{"formula": "Al1 Cl2 F2 K1", "sg": "P4/mmm, tetragonal", "xc": "HSE03", "lowest optical phonon at the zone centre (negative if imaginary) [cm⁻¹]": 106.1}